Mg14CrGa (P-6m2, #187) by r2SCAN meta-GGA -> net magnetization 0.00 μ_B/atom
Ca2HgAs2 (Cmc21, #36) by r2SCAN+rVV10 -> average net Bader charge per Ca atom 1.43 e, average net Bader charge per Hg atom -0.24 e, average net Bader charge per As atom -1.31 e